First-principles data

[HSE06@PBE] LuF3 in P-3m1, (10-10) surface, 9.9 Å film: theoretical bandgap energy = 9.52 eV
[revPBE+D3(BJ)] Cd2ZnTe3 in I-4m2, (100) slab, 4.5 Å thick: ionization potential = 5.19 eV
[DFT-LDA] CsRbO6Cl2 in R3m, point defect I(Cl) (site 2 of 2), 1/6 substitution (remark: doubtful: it relaxed to a cell whose proportions differ from the given one's by over 8%): theoretical widest band gap in the vicinity of the Fermi level = 3.429 eV, theoretical ε(lowest unoccupied) − ε(highest occupied) = 3.429 eV
[DFT (PBEsol)] InAl2As3 in C222: cell parameter a = 5.814 Å, unit cell dimension b = 17.39 Å, lattice constant c = 5.813 Å
[DFT (PBE)] chromium phosphide, slab cut parallel to the (001) plane, approximately 9 Å thick (remark: doubtful): mean density of states in a window of roughly ±0.2 eV centred on EF = 1.181 states/eV per atom
[DFT (PBEsol)] Co2NiCu2 in P3m1 (remark: doubtful): ΔEf = 0.03 eV atom⁻¹
[DFT-LDA] SnGe7Si4 in P3m1, point defect Bi(Si) (next to 1 Si and 3 Sn), 1/12 substitution: theoretical ε(lowest unoccupied) − ε(highest occupied) = 0.000 eV
[DFT (PBEsol)] SnGeO4 in Cmmm, (100) surface, 9.7 Å film: specific surface energy = 1.24 J m⁻²
[DFT (PBE)] WSeTe in P-6m2, point defect P(Se), 1/8 substitution (remark: doubtful: it includes the strain energy of another functional's geometry): substitution energy E_sub = 0.93 eV
[WC] K2BrI in P4/mmm, (110) slab, 11.9 Å thick: ionization potential = 5.02 eV
[DFT (PBEsol)] thorium oxyselenide in P4/nmm, (100) slab, 8.0 Å thick: ionization potential = 4.57 eV
[r2SCAN meta-GGA] B19 TiAu in Pmma, (110) surface, 3.6 Å film: mean density of states in a window of roughly ±0.2 eV centred on EF = 0.788 states/eV per atom, near-EF spin polarization = 32.90 %, highest spin moment of any atom = 1.226 μB
[DFT (PBEsol)] Mg2CdZnS4 in Pm, point defect Sb(S) (next to 3 Mg and 1 Zn), 1/16 substitution: cell parameter a = 6.981 Å, unit cell dimension b = 3.992 Å, lattice constant c = 6.997 Å, average distance from the dopant site to its 4 nearest neighbors = 2.708 Å, ΔV_atom/V_atom = 2.409 %
[HSE06 hybrid DFT] Zr4CrN5 in Immm: highest spin moment of any atom = 2.745 μB
[DFT (PBE)] tellurium dioxide in P43212, point defect O(i)^0, Te-rich case, periodic cell with 24 atoms: formation enthalpy = 2.87 eV
[DFT (PBE)] Sr2Ag5Zn5 in P6mm: cell parameter a = 5.742 Å, lattice constant c = 8.751 Å
[DFT (PBEsol)] In2Sn in C2/m, (010) slab, 8.4 Å thick: WF = 3.97 eV
[DFT (PBEsol)] Zr3WMo2N6 in R3, point defect Hf(Zr) (site 2 of 3), with 16.7% hafnium: mean density of states in a window of roughly ±0.4 eV centred on EF = 0.260 states/eV per atom
[DFT (PBE)] ScAlO3 in R32, Zn substituting for Al, 1 in 8: total spin moment ms of the cell = 1 μB, highest spin moment of any atom = 0.128 μB
[DFT (PBEsol)] Ca2NbTiO6 in P4/mmm: mean density of states in a window of roughly ±0.4 eV centred on EF = 0.200 states/eV per atom
[DFT (PBE)] zinc-blende SiGe in F-43m, (110) surface, 5.9 Å film, hydrogen-capped: theoretical smallest valence-to-conduction band gap at the same k-point = 1.656 eV
[DFT (PBE)] quartz-type beryllium fluoride in P3121, point defect V(Be)^0, 27-atom simulation cell: total spin moment ms of the cell = 2 μB, highest spin moment of any atom = 0.419 μB
[DFT (PBEsol)] Hf3ZrO8 in P21: effective mass of electrons = 1.32 m_e
[DFT (PBEsol)] copper chromium disulfide in R3m, point defect S(Cu)^0, 28-atom simulation cell: total spin moment ms of the cell = 20 μB, highest spin moment of any atom = 2.783 μB
[HSE06@PBE] arsenic triselenide in C2/m, two-dimensional structure, 1-layer-thick film: ionization potential = 5.38 eV
[DFT (PBEsol)] Al2AsSb in R3m, (11-20) slab, 12.7 Å thick: ionization potential = 4.98 eV
[PBE+D3(BJ)] Bi7SbTe12 in R3m (remark: doubtful: the gap is so narrow that the bands may be inverted): hole eff. mass (directional harmonic avg.) = 0.056 m_e
[r2SCAN meta-GGA] ZnCdP2O7 in C2 (remark: doubtful: it includes the strain energy of another functional's geometry): mixing enthalpy with respect to C2/m Zn2P2O7 and C2/m Cd2P2O7 = 2.873 meV per atom
[PBE+D3(BJ)] GaAl4Sb5 in Imm2, (100) slab, 4.3 Å thick (remark: doubtful: it includes the strain energy of another functional's geometry): specific surface energy = 0.67 J m⁻²
[RPBE] Li2Bi2Se3S in Imm2, (100) surface, 14.0 Å film (remark: doubtful: it includes the strain energy of another functional's geometry): specific surface energy = 0.18 J m⁻²
[rSCAN] TaNb in R-3m: mean density of states in a window of roughly ±0.4 eV centred on EF = 1.266 states/eV per atom
[DFT (PBE)] omega-phase titanium, (11-20) slab, 9.0 Å thick (remark: doubtful: it includes the strain energy of another functional's geometry): specific surface energy = 2.21 J m⁻²; vs measured: Ti (phase not stated): mean surface energy 1.69 J/m² (at melting point)